DFT results

Q: What does RPBE//rev-vdW-DF2 give for the reaction cyclo[C(CH2CH3)CHCH(O)CHCH]* → (EtCp)* + O* on Ru(10-11)?
A: The forward activation barrier from the adsorbed reactant is 0.25 eV.

Q: What does LC-ωPBE-D3(BJ)/SMD//B3LYP-D4 with no outer waters give for the aqueous conversion of [MnCl(H2O)5]⁺ (octahedral, sextet) to [MnCl(H2O)4]⁺ (trigonal bipyramidal, sextet) (balanced by liquid water) (remark: not checked against measurements)?
A: The change in standard Gibbs free energy at 25 °C is 5.8 kJ/mol.

Q: What does r2SCAN+rVV10 with HSE06 band edges give for Ta_In in zinc blende indium arsenide (in the growth that favours it most, with chemical potentials relative to the elements of -0.95 eV for Ta and -0.35 eV for In) (remark: not checked against measurements)?
A: The defect formation energy ΔHD,q (q = +2, EF = EV) is 1.55 eV, the defect formation energy ΔHD,q (q = +1, EF = EV) is 1.93 eV and the defect formation energy with EF halfway between the VBM and CBM is 1.98 eV.

Q: What does RPBE on rescaled r2SCAN geometries give for Rh (Fm-3m) (remark: not checked against measurements)?
A: The bulk ballistic conductance per unit area along [110] at 300 K is 2.26 ×10¹⁵ S/m².